Compound & Space group & Theory & Result \\
\hline
Ag$_3$NbSe$_4$ & #215 & PET-MAD-S 1.6+D3(BJ) (machine-learned potential) & shear modulus (Hill average) 9.56 GPa; Young's modulus (Hill average) 24.76 GPa; elastic constant C11 44.03 GPa; elastic constant C12 8.16 GPa; elastic constant C44 6.10 GPa; Poisson's ratio (Hill average) 0.295 \\
KMgP & P4/nmm & r²SCAN & mean lattice thermal conductivity at 300 K 4.813 W/(m K); lattice thermal conductivity across the c axis at 300 K 6.147 W/(m K); lattice thermal conductivity along the c axis at 300 K 2.145 W/(m K); mean lattice thermal conductivity at 300 K with a single isotope of each element 4.896 W/(m K) \\
ZrMnAu$_4$ & #12 & r²SCAN & mean distance from the Zr site to its 10 nearest neighbours 2.894 Å \\
ScAl$_4$Sb$_4$P & #82 & HISS & computed band gap 2.11 eV \\
Ba$_2$ZnF$_6$ & #164 & r²SCAN & static dielectric constant 13.2 \\
AlP$_2$ & #191 & LDA & density of states within about 0.2 eV of the Fermi level 0.414 states/eV per atom; mean Fermi velocity 11.62 10⁵ m/s \\
Nb$_2$Co$_3$Rh$_3$ & #69 & HSEsol & density of states within about 0.4 eV of the Fermi level 0.404 states/eV per atom; energy of mixing from NbRh3 and NbCo3 in the Pm-3m structure 44.07 meV/atom \\
BeAg2PbTe3Se & P1 & GGA-PBEsol & formation energy -0.13 eV/atom \\